When Lu2IrH3I2 (Cm) is calculated with r²SCAN+D3, the energy of formation is -0.96 eV per atom.
We ran r²SCAN+rVV10 on VO(AsO$_{4}$) (P4/n) and found that its density is 4.17 g/cm³, its energy above competing phases is 8 meV/atom and its cohesive energy is 5.07 eV/atom.